Simulation summary

Task: estimate the r2SCAN+rVV10 result for Mn7Cu2Bi8 (P-3m1, no. 164).
Answer: E_f 0.0 eV per atom

Q: What does r2SCAN+rVV10 give for Lu2Y6Ge3I8 (P2/m, no. 10)?
A: The E_f is -1.3 eV per atom.

Task: estimate the r²SCAN result for NiRhF6 (R-3, no. 148).
Answer: E_f -1.9 eV per atom

Task: estimate the r²SCAN result for Ce2Mo2C3 (C2/m, no. 12).
Answer: E_f -0.4 eV per atom